Calculated properties

amorphous Ti0.6Ca0.4O1.16N0.29 on GaN / dielectric-dependent PBE0 (remark: a learned potential made the glass) / calculated electronic band gap of the insulating layer: 4.098 eV
film of amorphous Zr0.7Tb0.3O1.13N0.48 on GaN / dielectric-dependent PBE0 (remark: a learned potential made the glass; 4f levels left out) / calculated electronic band gap of the insulating layer: 4.029 eV
film of amorphous Al2O3 on InSb / dielectric-dependent PBE0 (remark: a learned potential made the glass; this method failed its lab check) / calculated electronic band gap of the insulating layer: 7.250 eV
film of amorphous Er0.8Ti0.2O0.97N0.42 on Ge / dielectric-dependent PBE0 (remark: a learned potential made the glass; this method failed its lab check; 4f levels left out) / calculated electronic band gap of the insulating layer: 4.176 eV
film of amorphous Ho0.7Mg0.3O1.35 on Si3Ge / dielectric-dependent PBE0 (remark: a learned potential made the glass; this method failed its lab check; 4f levels left out) / calculated electronic band gap of the insulating layer: 5.542 eV
amorphous GaYO3 on Si / dielectric-dependent PBE0 (remark: a learned potential made the glass; this method failed its lab check) / calculated electronic band gap of the insulating layer: 5.423 eV
amorphous Ba2In2O5 on 4H-SiC / dielectric-dependent PBE0 (remark: a learned potential made the glass) / calculated electronic band gap of the insulating layer: 3.793 eV
film of amorphous Hf0.7Ga0.3O1.85 on Si3Ge / dielectric-dependent PBE0 (remark: a learned potential made the glass; this method failed its lab check) / calculated electronic band gap of the insulating layer: 5.968 eV
amorphous Al0.8Lu0.2O1.5 on Si / dielectric-dependent PBE0 (remark: a learned potential made the glass; this method failed its lab check) / calculated electronic band gap of the insulating layer: 6.896 eV
film of amorphous Zr0.8Nb0.2O2.1 on GaN / dielectric-dependent PBE0 (remark: a learned potential made the glass) / calculated electronic band gap of the insulating layer: 5.271 eV
film of amorphous Y0.6Mg0.4O0.79N0.34 on 4H-SiC / dielectric-dependent PBE0 (remark: a learned potential made the glass) / calculated electronic band gap of the insulating layer: 3.585 eV
film of amorphous HfTiO4 on 4H-SiC / dielectric-dependent PBE0 (remark: a learned potential made the glass) / calculated electronic band gap of the insulating layer: 5.131 eV
amorphous Nd0.7Ta0.3O1.8 on GaN / dielectric-dependent PBE0 (remark: a learned potential made the glass; 4f levels left out) / calculated electronic band gap of the insulating layer: 5.537 eV
amorphous Hf0.6Si0.4O2 on GaP / dielectric-dependent PBE0 (remark: a learned potential made the glass; this method failed its lab check) / calculated electronic band gap of the insulating layer: 7.376 eV
amorphous Al0.8Ca0.2O1.4 on GaP / dielectric-dependent PBE0 (remark: a learned potential made the glass; this method failed its lab check) / calculated electronic band gap of the insulating layer: 6.984 eV
film of amorphous Hf0.9Mg0.1O1.63N0.18 on 4H-SiC / dielectric-dependent PBE0 (remark: a learned potential made the glass) / calculated electronic band gap of the insulating layer: 5.454 eV
film of amorphous Ti0.9Mg0.1O1.9 on InP / dielectric-dependent PBE0 (remark: a learned potential made the glass; this method failed its lab check) / calculated electronic band gap of the insulating layer: 4.649 eV
film of amorphous Sc0.9Ta0.1O1.16N0.29 on 4H-SiC / dielectric-dependent PBE0 (remark: a learned potential made the glass) / calculated electronic band gap of the insulating layer: 4.460 eV
film of amorphous Er0.6Al0.4O1.09N0.27 on GaN / dielectric-dependent PBE0 (remark: a learned potential made the glass; 4f levels left out) / calculated electronic band gap of the insulating layer: 4.607 eV
amorphous Hf0.6Tb0.4O1.8 on monolayer WSe2 / dielectric-dependent PBE0 (remark: a learned potential made the glass; this method failed its lab check; 4f levels left out) / calculated electronic band gap of the insulating layer: 6.016 eV
amorphous Si0.9Ga0.1O1.67N0.19 on 4H-SiC / dielectric-dependent PBE0 (remark: a learned potential made the glass) / calculated electronic band gap of the insulating layer: 8.171 eV
amorphous Al0.8Y0.2O1.5 on GaSb / dielectric-dependent PBE0 (remark: a learned potential made the glass; this method failed its lab check) / calculated electronic band gap of the insulating layer: 6.892 eV
amorphous Nd0.6Sc0.4O1.5 on GaN / dielectric-dependent PBE0 (remark: a learned potential made the glass; 4f levels left out) / calculated electronic band gap of the insulating layer: 5.310 eV
amorphous AlNbO4 on 4H-SiC / dielectric-dependent PBE0 (remark: a learned potential made the glass) / calculated electronic band gap of the insulating layer: 5.867 eV
film of amorphous TaYO4 on GaN / dielectric-dependent PBE0 (remark: a learned potential made the glass) / calculated electronic band gap of the insulating layer: 5.933 eV
film of amorphous B0.7Al0.3O1.5 on GaN / dielectric-dependent PBE0 (remark: a learned potential made the glass) / calculated electronic band gap of the insulating layer: 9.244 eV
film of amorphous La0.6Ta0.4O1.16N0.5 on 4H-SiC / dielectric-dependent PBE0 (remark: a learned potential made the glass) / calculated electronic band gap of the insulating layer: 4.134 eV
film of amorphous Si0.8Zr0.2O1.45N0.36 on 4H-SiC / dielectric-dependent PBE0 (remark: a learned potential made the glass) / calculated electronic band gap of the insulating layer: 6.778 eV
film of amorphous Mg0.8Al0.2O1.1 on Si / dielectric-dependent PBE0 (remark: a learned potential made the glass; this method failed its lab check) / calculated electronic band gap of the insulating layer: 6.068 eV
film of amorphous Ti0.9Ta0.1O1.76N0.2 on 4H-SiC / dielectric-dependent PBE0 (remark: a learned potential made the glass) / calculated electronic band gap of the insulating layer: 4.018 eV
amorphous La0.7Ga0.3O1.5 on 4H-SiC / dielectric-dependent PBE0 (remark: a learned potential made the glass) / calculated electronic band gap of the insulating layer: 5.305 eV
film of amorphous TmO1.29N0.14 on Ge / dielectric-dependent PBE0 (remark: a learned potential made the glass; this method failed its lab check; 4f levels left out) / calculated electronic band gap of the insulating layer: 4.379 eV